Crystal & Symmetry & System & Method & Remark & Result \\
\hline
La2YScO6 & P21/c & -0.8% biaxial strain in the (001) plane & DFT-HSE06 & - & cell volume per atom 14 Å³/atom \\
bcc Nb & - & biaxially strained by +0.8% in the (110) plane & HISS+SOC & - & DOS within ~0.2 eV of E_F 1.211 states/eV per atom; Fermi velocity averaged over the Fermi surface 6.706 10⁵ m/s; strain energy 1.892 meV per atom; direction-averaged in-plane stress σ_ip (positive for tension) 1.425 GPa \\
TaW5Ti & Fmm2 & - & DFT-PBEsol & - & bulk modulus B 268 GPa \\
orthorhombic Ni2CuAl5 & Imm2 & - & AM05 & - & DOS within ~0.2 eV of E_F 0.398 states/eV per atom \\
hexagonal YRu2Li3 & P6/mmm & - & DFT-HSE06 & - & bulk modulus B 69 GPa \\
cubic PdFe & Pm-3m & - & MACE-MPA-0 (machine-learned potential) & not the ground state & formation enthalpy 0.1 eV atom⁻¹ \\
rhombohedral NaZnF3 & R3c & - & DFT-PBEsol & - & Hill shear modulus 29.62 GPa; Young's modulus E in the Hill approximation 78.97 GPa; elastic modulus C11 127.7 GPa; elastic modulus C12 67.97 GPa; elastic modulus C13 59.11 GPa \\
trigonal LaHfPO6 & P312 & at the lattice parameters of LaHfSbO6 & SCAN & - & harmonic mean of the directional hole effective masses 3.679 m_e \\
orthorhombic RuCo2GeSi2 & Amm2 & -1% strain applied along the [001] axis & DFT-r2SCAN & - & cell volume per atom 12 Å³/atom \\
rhombohedral Ga2YB2N5 & R3m & - & PET-MAD-S 1.6 (machine-learned potential) & - & formation enthalpy -0.5 eV atom⁻¹ \\
trigonal Ta5NbC3 & P31m & - & PBEsol+DMFT & - & maximum long-time d-shell magnetic moment in the paramagnetic phase 0.023 μB; largest instantaneous d-shell magnetic moment 1.679 μB; quasiparticle mass renormalization 1.016 \\
tetragonal Ce2Pt4ZnAl3 & P-4m2 & - & PET-OMat-S (machine-learned potential) & - & bulk modulus B 109 GPa \\